Calculations on a hafnium–oxygen divacancy in baddeleyite-type HfO2 with HSE06 (remark: the host may rearrange around v_Hf–v_O(0); the host may rearrange around v_Hf(-2)) yield an association energy for V_Hf^{2-} + V_O^{2+} → (V_Hf–V_O)^{0} (> 0 is attractive) of 2.62 eV. Calculations on the complex formed by Ga substituting for Zr and Sc substituting for Zr in baddeleyite (ZrO2) with HSE06 (remark: the host may rearrange around Ga_Zr–Sc_Zr(0); the host may rearrange around Ga_Zr(+2); the host may rearrange around Sc_Zr(+1)) yield an association energy for Fermi level at the host's own trapped hole's level (> 0 is attractive) of 1.04 eV. Calculations on an aluminum–oxygen divacancy in theta-Al2O3 with r2SCAN yield an association energy for V_Al^{-} + V_O^{2+} → (V_Al–V_O)^{+} (> 0 is attractive) of 2.88 eV and an association energy for V_Al^{2-} + V_O^{2+} → (V_Al–V_O)^{0} (> 0 is attractive) of 3.90 eV. With r2SCAN, we obtain for the complex formed by Al substituting for Ga and C substituting for O in beta-Ga2O3 in C2/m, no. 12 an association energy for Al_Ga^{0} + C_O^{0} → (Al_Ga–C_O)^{0} (> 0 is attractive) of -0.51 eV, an association energy for Al_Ga^{0} + C_O^{-} → (Al_Ga–C_O)^{-} (> 0 is attractive) of -0.60 eV and an association energy for Al_Ga^{0} + C_O^{2-} → (Al_Ga–C_O)^{2-} (> 0 is attractive) of -0.54 eV.